Ni7Pt5Fe4 [Cmm2, #35], Ir_{Pt} defect (site 4 of 4), Ir doping level: 20% | vdW-DF-cx (remark: doubtful) | total magnetization of the cell: 18.57 μB
In4Ga3AlN8 [P-4], neutral Ga vacancy (site 2 of 2), 32-atom cell | GGA-PBEsol | total magnetization of the cell: 0.998 μB | highest spin magnetic moment among all atomic sites: 0.187 μB